Computed values

Task: estimate the r2SCAN+rVV10 result for the band of the bend of OH bonded to Si (2 modes per cell) at the reacting site before the step Y-O-H* + HfCl4 → Y-O-HfCl3* + HCl (earlier: YCp3 binds at O-H and loses Cp as CpH, then H2O replaces the grafted group's Cp with OH, releasing CpH (twice)) on alpha-cristobalite SiO2 (101) surface carrying 4.9 × 10¹⁴ single silanols/cm² (slab model with a cell area of 1.6 nm²) (remark: not checked against measurements; one OH had gained or lost an atom beforehand, which the equation doesn't show; noisy force constants).
Answer: infrared intensity (per cell, field normal to the surface) 46 km/mol

Task: estimate the GGA-PBEsol result for the band of the rock of SnH3 bonded to Ge (2 modes per cell) at the reacting site after the step SnH4(g) → SnH3* + H* (at neighbouring atoms of two dimers in one row (bare Ge and bare Ge)) on bare Si(001) slab with the (2×1) reconstruction (slab model with a cell area of 2.4 nm²) (remark: not checked against measurements; the product may have lower forms; rough, from few k-points).
Answer: infrared intensity (per cell, summed over both in-plane directions) 9.2 km/mol